Calculated properties

At the PBEsol+SOC level, Co1 Ga1 Ni1 Ti1 (space group I-4m2, tetragonal) (under 4 GPa pressure) shows a density of electronic states g(E) within roughly 0.2 eV on either side of the Fermi level of 0.689 states/eV per atom.
At the SOGGA11 level, Sn1 Zr5 (space group Cmmm, orthorhombic) (remark: doubtful: the average over energy may be far from the value at the Fermi level itself, and can even change the other way) shows a density of electronic states g(E) within roughly 0.2 eV on either side of the Fermi level of 1.098 states/eV per atom.
According to N12-SX, Ga1 Mg6 Zn1 (space group Pm-3, cubic) has a density of electronic states g(E) within roughly 0.2 eV on either side of the Fermi level of 0.266 states/eV per atom.
According to r²SCAN+SOC, delafossite PtCoO2 (under +1.5% shear between [0001] and [11-20]) has a density of electronic states g(E) within roughly 0.2 eV on either side of the Fermi level of 0.113 states/eV per atom, an elastic strain energy of 0.620 meV per atom and a shearing stress (τ) of 1.294 GPa.
At the LDA level, Y4ScAl5 (space group P4/mmm) shows a density of electronic states g(E) within roughly 0.2 eV on either side of the Fermi level of 0.413 states/eV per atom.
According to LDA (VWN), Mo2 Ti3 (space group R-3m, rhombohedral) (+2% (0001) biaxial strain) has a density of electronic states g(E) within roughly 0.2 eV on either side of the Fermi level of 1.309 states/eV per atom.
According to GGA-PBEsol, Fe4 Mg1 V1 (space group F-43m, cubic) (cell parameters taken from MgTiFe4) (remark: doubtful) has a density of electronic states g(E) within roughly 0.2 eV on either side of the Fermi level of 0.774 states/eV per atom, an electron spin polarization in an energy window around EF of -3.39 % and a largest on-site spin moment of 1.800 μ_B.
At the GGA-PBEsol level, TiNbC2 (space group R-3m) shows a density of electronic states g(E) within roughly 0.2 eV on either side of the Fermi level of 0.311 states/eV per atom, a mean Fermi velocity ⟨vF⟩ of 6.214 10⁵ m/s, an unscreened plasma energy averaged over polarisation directions of 5.800 eV, an intraband plasma energy for polarisation parallel to the basal plane of 5.747 eV, a ħω_p,c of 5.903 eV and a (ρλ)_avg over directions of 9.841 10⁻¹⁶ Ω m².
At the r²SCAN+SOC level, In2 Te1 (space group R-3m, rhombohedral) shows a density of electronic states g(E) within roughly 0.2 eV on either side of the Fermi level of 0.327 states/eV per atom.
At the HSE06 level, N1 Pt1 Sr2 Zn1 (space group P4/mmm, tetragonal) (cell parameters taken from Sr2NiZnN) (remark: doubtful) shows a density of electronic states g(E) within roughly 0.2 eV on either side of the Fermi level of 0.505 states/eV per atom.
According to LDA, Al1 Ca1 Mg1 Zn2 (space group I-4m2, tetragonal) (-0.75% (001) biaxial strain) has a density of electronic states g(E) within roughly 0.2 eV on either side of the Fermi level of 0.504 states/eV per atom.
According to r²SCAN+D3(BJ), Cl1 O1 Yb1 (space group R-3m, rhombohedral) (under 4 GPa pressure) has a density of electronic states g(E) within roughly 0.2 eV on either side of the Fermi level of 3.142 states/eV per atom.
At the LDA level, ordered Ta0.5Nb0.5SSe (space group P3m1, trigonal) shows a density of electronic states g(E) within roughly 0.2 eV on either side of the Fermi level of 0.863 states/eV per atom.
According to mTASK, Nb1 Ni1 (space group Cmcm, orthorhombic) has a density of electronic states g(E) within roughly 0.2 eV on either side of the Fermi level of 0.979 states/eV per atom and a mean Fermi velocity ⟨vF⟩ of 3.005 10⁵ m/s.
According to BEEF-vdW, Ga3 Hf1 Pt3 Zr2 (space group Amm2, orthorhombic) has a density of electronic states g(E) within roughly 0.2 eV on either side of the Fermi level of 0.282 states/eV per atom.
At the HSE06 level, Heusler YCu2In (space group Fm-3m) shows a density of electronic states g(E) within roughly 0.2 eV on either side of the Fermi level of 0.269 states/eV per atom and a mean Fermi velocity ⟨vF⟩ of 8.301 10⁵ m/s.